Calculated properties

BeCd₃Te₄ (P4̄3m)
functional: PET-MAD-S 1.6 (machine-learned potential)
bulk modulus K: 42 GPa

Fe₂Co₄NiPd₃ (P1)
functional: EAM (force field)
bulk modulus K: 168 GPa

HfZr4CN4 (Imm2)
functional: PET-OMAD-S (machine-learned potential)
bulk modulus K: 234 GPa

Fe4CoNi15 (P4/mmm)
functional: SevenNet-0 (machine-learned potential)
bulk modulus K: 178 GPa

ordered Hg₀.₅Zn₀.₅Se₀.₂₅Te₀.₇₅ (P3m1)
functional: Stillinger-Weber (force field)
bulk modulus K: 49 GPa

U₂SbN₂ (I4/mmm)
functional: SevenNet-l3i5 (machine-learned potential)
bulk modulus K: 94 GPa

MnSbTe (P3m1)
functional: r²SCAN+rVV10
bulk modulus K: 32 GPa

Sr2Pd3ZnAlGa3 (Cm)
functional: PET-OMat-S (machine-learned potential)
bulk modulus K: 70 GPa

SrAl₂Ge₂ (Fmmm)
functional: PET-MAD-S 1.6 (machine-learned potential)
remark: doubtful: it relaxed to a cell whose proportions differ from the given one's by over 8%
bulk modulus K: 52 GPa

Ir4Sb4Te3S (R3)
functional: MACE-MPA-0+D3(BJ) (machine-learned potential)
bulk modulus K: 149 GPa

PtCo₂NiGe₄ (Pm)
functional: PET-OMat-S (machine-learned potential)
bulk modulus K: 145 GPa

AgCuIn₂Te₃S (Cm)
functional: PET-MAD-S 1.6 (machine-learned potential)
bulk modulus K: 48 GPa